| Compound | Space group | Method | Remark | E<sub>form</sub> [eV/atom] |
|---|---|---|---|---|
| Mg3Co2Cu | Cmmm | r2SCAN meta-GGA | - | 0.24 |
| SrPdAg | P-6m2 | RPA@r2SCAN | - | -0.36 |
| CdInPSe | R3m, no. 160 | PET-OMAD-S (machine-learned potential) | - | -0.37 |
| AuGaSn | F-43m, no. 216 | HSE06 hybrid DFT | doubtful: it includes the strain energy of another functional's geometry | -0.13 |
| CaY2Ru | P4/mmm | rMS-RPBEl | - | -0.18 |
| ZnIn<sub>3</sub>AsS<sub>4</sub> | P1, no. 1 | PBEsol+D3 | - | -0.62 |
| Co<sub>2</sub>In<sub>2</sub>Ge | P-3m1, no. 164 | DFT (PBEsol) | - | -0.10 |
| Zn3SSeTe | Cm | DFT (PBEsol) | - | -0.60 |
| Ge<sub>2</sub>Sb<sub>2</sub>Se<sub>5</sub> | R3m, no. 160 | rev-vdW-DF2 | - | -0.25 |
| W2VC2Si | Amm2 | r2SCAN meta-GGA | - | -0.11 |
| CaZn<sub>3</sub>S<sub>4</sub> | Amm2, no. 38 | SevenNet-0 (machine-learned potential) | - | -1.01 |
| Ba<sub>2</sub>TiFeO<sub>6</sub> | Fm-3m, no. 225 | BEEF-vdW | - | -2.54 |
| LaInSb<sub>2</sub>Te<sub>6</sub> | Imm2, no. 44 | SevenNet-l3i5 (machine-learned potential) | - | -0.40 |
| MgCdHg<sub>2</sub>S<sub>4</sub> | Pm, no. 6 | r2SCAN+D3(BJ)-ATM | - | -0.77 |
| SnSi2 | I41/amd | r2SCAN meta-GGA | - | 0.15 |
| CaMg2Al6C6 | P-31m | OFR2 | - | -0.22 |
| NbIrGe | P-6m2 | MACE-MPA-0 (machine-learned potential) | - | -0.51 |
| Nb<sub>2</sub>VMn<sub>3</sub> | P4/mmm, no. 123 | SOGGA | - | -0.18 |
| ZnAlPSe | R3m, no. 160 | PET-OMAD-S (machine-learned potential) | - | -0.62 |
| YZr<sub>3</sub>N<sub>4</sub> | Pm-3m, no. 221 | PET-OMAD-S (machine-learned potential) | - | -1.94 |
| KMgBN<sub>2</sub> | I-4m2, no. 119 | PET-OMAD-S (machine-learned potential) | - | -0.41 |
| H3OBr | R3m | SevenNet-0+D3(BJ) (machine-learned potential) | - | -0.94 |
| Al<sub>2</sub>Tl<sub>2</sub>OSe<sub>3</sub> | P3m1, no. 156 | HSE06 hybrid DFT | - | -0.83 |
| Sr<sub>2</sub>RuTlO<sub>6</sub> | Fm-3m, no. 225 | SCAN+rVV10 | not the ground state | -1.94 |
| TiAlSi | Cmcm | r2SCAN meta-GGA | - | -0.51 |
| Sc<sub>4</sub>NiPt<sub>3</sub>Sb<sub>4</sub> | P-43m, no. 215 | r2SCAN meta-GGA | - | -1.23 |
| YKSe<sub>2</sub> | P-3m1, no. 164 | r2SCAN meta-GGA | - | -2.03 |
| Ti<sub>2</sub>VMoN<sub>4</sub> | P-6m2, no. 187 | HSE06 hybrid DFT | doubtful: it includes the strain energy of another functional's geometry | -1.17 |
| Mg2HgZn5Te8 | P3m1 | DFT-LDA | doubtful: it includes the strain energy of another functional's geometry | -0.44 |
| LiNaMoSe<sub>4</sub> | I-4, no. 82 | DFT-LDA | doubtful: it relaxed to a cell whose proportions differ from the given one's by over 8% | -0.52 |
| MgLaCu<sub>2</sub> | R-3m, no. 166 | HSE06 hybrid DFT | doubtful: it includes the strain energy of another functional's geometry | -0.20 |
| Zr4S5Te3 | P3m1 | HSE06+D3(BJ) | doubtful: it includes the strain energy of another functional's geometry | -1.48 |